With DD-PBE0 on HSE06 geometries, we obtain for a V_O-V_O pair in theta-aluminium oxide (charge +1, spin 1/2, on the O site with 3 Al at a mean 1.83 Å and the O site with 3 Al at a mean 1.79 Å, about C1 symmetry, nucleus: Al with 5 O at 1.84 to 1.98 Å, 3.32 Å from the atom with the most spin) (remark: this charge is never the stable one) a ²⁷Al CQ of 8.65 MHz and a net unpaired spin inside the atomic Voronoi polyhedron of 0.137 electrons. With HSE06, we obtain for Tc on Al's site in wurtzite AlN (P63mc) (charge -1, spin 5/2, about C3v symmetry, nucleus: Al with 4 N at 1.85 to 1.90 Å, 3.07 Å from the atom with the most spin, mean of 3 alike) a ²⁷Al CQ of -3.85 MHz, an electric field gradient asymmetry parameter of 0.51, a net unpaired spin inside the atomic Voronoi polyhedron of 0.022 electrons, a l = 0 projected spin population in the atom's PAW sphere of 0.001 electrons, a p-orbital spin population in the atom's PAW sphere of 0.003 electrons and an integrated d spin density inside the atomic PAW sphere of 0.005 electrons.